First-principles data

[an optimally tuned hybrid (PBE-based, with a spin-orbit correction)] CaNO4Y in Cmm2, no. 35: offset of the lowest direct gap above the band gap, calculated with the optimally tuned hybrid = 0.23 eV
[r2SCAN+U+rVV10] Cl4CrCs2F2 in C2/m, no. 12: mean atomic volume = 27 Å3/atom
[r2SCAN] rhombohedral BiFeO3: μ_0M (r2SCAN) = 0.00 T
[PBE] LaGaN2 (lanthanum gallium nitride) in P21/c, no. 14: mean atomic volume = 15 Å3/atom
[r2SCAN] Ni3S2 (nickel sulfide) in P3221, no. 154: magnetization M = 0.0 μ_B/atom
[r2SCAN+U] FePO4·H2O in C2/c, no. 15: shear modulus μ = 45 GPa, Young's modulus (Y) = 113 GPa
[PBE] LaIrC2 (lanthanum iridium carbide) in P41, no. 76: magnetization M = 0.0 μ_B/atom
[PBE] La2HfO5 in P21/m: magnetization M = 0.0 μ_B/atom
[r2SCAN] GdPdGe2 (gadolinium palladium germanide) in Cmcm, no. 63: mean atomic volume = 20 Å3/atom
[r2SCAN] LuScCo6B4 (lutetium scandium cobalt boride) in P6/mmm, no. 191: shear modulus μ = 143.8 GPa, Young's modulus (Y) = 356 GPa
[r2SCAN] Na5Sc3Mo2Te10 (sodium scandium molybdenum telluride) in C2/m, no. 12: mean atomic volume = 28 Å3/atom
[r2SCAN] intermetallic OsHg in P4/mmm, no. 123, NM calculation: calculated band gap E_g = 0.0 eV
[r2SCAN] PdV2S4 in P-1: largest local moment = 1.51 μ_B, spontaneous magnetization = 0.00 T, energetic preference for ferromagnetism over the lowest-lying alternative ordering = -20.4 meV per magnetic atom
[r2SCAN+rVV10] FO4PTe in P4/n, no. 85: ΔH_f = -2.0 eV per atom
[r2SCAN] Tl4WO5 in I-4: ΔH_f = -1.3 eV per atom
[PBE] Cr2CsF5O in I41md, no. 109: ΔH_f = -2.6 eV per atom